First-principles data

DFT (PBEsol) predicts that a free-standing 2D crystal of ordered MoSe0.5Te1.5 (remark: doubtful) has an electron affinity of 3.65 eV. HSE06 hybrid DFT gives a sheet of WSSe (+0.75% biaxial strain in its plane) (remark: doubtful) an electron affinity of 3.96 eV. DFT (PBE) predicts that a free-standing 2D crystal of In4TeSeS2 (remark: doubtful) has an electron affinity of 4.58 eV. HSE06@PBE predicts that a free-standing 2D crystal of tungsten disulphide (+1% biaxial strain in its plane) has an electron affinity of 3.74 eV. BLYP predicts that a sheet of ZrTe2I2 has an electron affinity of 4.08 eV. r2SCAN meta-GGA gives a free-standing 2D crystal of WMoS2Se2 (+0.8% biaxial strain in its plane) an electron affinity of 3.91 eV. r2SCAN meta-GGA predicts that a free-standing 2D crystal of BiSbI6 has an electron affinity of 3.92 eV. DFT (PBEsol) predicts that a free-standing 2D crystal of GeBi2Te4 (remark: doubtful) has an electron affinity of 4.42 eV. DFT-LDA predicts that a free-standing 2D crystal of cadmium(II) bromide (on the lattice of HgBr2) has an electron affinity of 4.24 eV. r2SCAN meta-GGA predicts that a free-standing 2D crystal of bismuth telluride iodide (+2% biaxial strain in its plane) (remark: doubtful) has an electron affinity of 4.66 eV. r2SCAN+rVV10 gives a free-standing 2D crystal of cadmium(II) iodide an electron affinity of 3.46 eV. DFT (PBE) predicts that a sheet of ScBiSe2Te (remark: doubtful) has an electron affinity of 4.68 eV. optB88-vdW predicts that a free-standing 2D crystal of ordered Hf0.5Zr0.5S2 (+2% uniaxial strain in its plane, at right angles to a shortest lattice vector) has an electron affinity of 5.51 eV. r2SCAN meta-GGA predicts that a free-standing 2D crystal of zirconium(IV) sulfide (-1.5% biaxial strain in its plane) has an electron affinity of 5.30 eV. DFT (PBEsol) predicts that a free-standing 2D crystal of PbFI has an electron affinity of 4.23 eV. DFT (PBE) predicts that a free-standing 2D crystal of ordered Hf0.5Zr0.5Se2 has an electron affinity of 5.19 eV. DFT (PBE) predicts that a free-standing 2D crystal of SnGeBi4Te8 (-1% uniaxial strain along a shortest lattice vector) has an electron affinity of 3.48 eV. PBE+D3(BJ) predicts that a free-standing 2D crystal of SnGeSeTe (-0.8% uniaxial strain in its plane, at right angles to a shortest lattice vector) (remark: doubtful) has an electron affinity of 3.45 eV. PBE+D3 gives a free-standing 2D crystal of ordered InSe0.5S0.5 (+4.8% uniaxial strain along a shortest lattice vector) (remark: doubtful) an electron affinity of 4.81 eV. HSE06@PBE predicts that a free-standing 2D crystal of lead(II) selenide (+1.2% biaxial strain in its plane) has an electron affinity of 3.09 eV. HSE06@PBE gives a free-standing 2D crystal of WMoSe3Te (remark: doubtful) an electron affinity of 3.68 eV. HSE06 hybrid DFT gives a free-standing 2D crystal of Sc2BiSbSe4Te2 (-1% biaxial strain in its plane) (remark: doubtful) an electron affinity of 2.98 eV. DFT-LDA predicts that a free-standing 2D crystal of GST124 (+4% uniaxial strain along a shortest lattice vector) (remark: doubtful) has an electron affinity of 4.85 eV. rev-vdW-DF2 gives a sheet of Ge2SeTe (+2% uniaxial strain in its plane, at right angles to a shortest lattice vector, other dimensions held) an electron affinity of 3.93 eV.